formula; symmetry; theory; result
GeSi₃; P4̄m2; GGA-PBE; cell volume per atom 21 Å^3/atom
Ba2HfO4; I4/mmm; HSE06@PBE; theoretical smallest direct gap 5.195 eV